First-principles data

* orthorhombic TiSi2 (titanium silicide) in Cmcm, one C atom captured by the Ti monovacancy: RPBE on rescaled r²SCAN geometries (remark: not checked against measurements) log₁₀(N_vac/N_host) for a trapped C fraction of 0.5 at T = 100 °C -7.5, log₁₀(N_vac/N_host) for a trapped C fraction of 0.5 at T = 400 °C -4.3, log₁₀(N_vac/N_host) for a trapped C fraction of 0.5 at T = 800 °C -2.8
* RhSi in Pnma, C trapped at a vacancy of Rh: r2SCAN (remark: not checked against measurements) log₁₀(N_vac/N_host) for a trapped C fraction of 0.5 at T = 100 °C -24.1, log₁₀(N_vac/N_host) for a trapped C fraction of 0.5 at T = 400 °C -13.5, log₁₀(N_vac/N_host) for a trapped C fraction of 0.5 at T = 800 °C -8.5
* HfB2 in P6/mmm, C trapped at a vacancy of B: RPBE on rescaled r²SCAN geometries (remark: not checked against measurements) log₁₀(N_vac/N_host) for a trapped C fraction of 0.5 at T = 100 °C -78.1, log₁₀(N_vac/N_host) for a trapped C fraction of 0.5 at T = 400 °C -43.4, log₁₀(N_vac/N_host) for a trapped C fraction of 0.5 at T = 800 °C -27.3